1. low-density a-InGaZnO<sub>4</sub> (ρ = 5.24 g/cm³), O atom (bonded to 1 In, 1 Ga and 1 Zn at 1.82 to 2.11 Å), no defects, quench #6: HSE06 on r²SCAN geometries (remark: such values missed their lab check; a learned potential made the glass) electric quadrupole coupling constant C_Q of the O-17 nucleus 3.42 MHz